First-principles data

HSEsol gives As5P3 (P1) (remark: doubtful: it includes the strain energy of another functional's geometry) a mixing energy relative to P and As in the Cmce structure of 40.87 meV atom⁻¹.